DFT results

Task: estimate the DFT-HSE06 result for Ta in an interstitial position (Ta_{i}) in ordered In0.25Al0.75P [P-43m] (alloy with an ordered atomic arrangement) (remark: a lower state may be missing; a charge may not be stable; this method missed its lab check).
Answer: highest stable defect charge state 4 e and lowest charge state that is stable -1 e

Task: estimate the r²SCAN with HSE06 band edges result for interstitial Fe in luzonite Ga3AlAs4 [P-43m] (an ordered alloy) (remark: a lower state may be missing; a further charge may be stable; a charge may not be stable).
Answer: highest stable defect charge state 2 e

Task: estimate the DD-RSH-CAM result for Al-site Pt (Pt_{Al}) in ordered Sc0.125Al0.875N [Cm] (ordered-alloy cell, site 2a, N coordination number 4, mean interatomic distance to these N atoms 1.91 Å) (remark: a charge may not be stable; the carriers may be the host's own).
Answer: highest stable defect charge state 3 e

Q: What does r²SCAN with HSE06 band edges give for Nb-site Pd (Pd_{Nb}) in ferroelectric NbLiO3 (remark: a further charge may be stable)?
A: The highest stable defect charge state is 2 e.

Q: What does DFT-HSE06 give for F on As's site in Al8SbAs7 [F-43m] (an ordered alloy, on the 24g site with 4 Al neighbours at a mean 2.47 Å)?
A: The highest stable defect charge state is 2 e and the lowest charge state that is stable is 0.00 e.

Task: estimate the DFT-HSE06 result for Ti on In's site in InAl3As4 [P-43m] (an ordered alloy) (remark: this method missed its lab check).
Answer: highest stable defect charge state 1 e and lowest charge state that is stable -1 e

Task: estimate the DFT-HSE06 result for Li on Al's site in GaAl3P4 [P-43m] (an ordered alloy).
Answer: highest stable defect charge state 4 e and lowest charge state that is stable -2 e

Q: What does DD-RSH-CAM give for Bi-site Pt (Pt_{Bi}) in BiSbTe3 [P2/m] (alloy with an ordered atomic arrangement) (remark: this method missed its lab check)?
A: The highest stable defect charge state is 1 e and the lowest charge state that is stable is -1 e.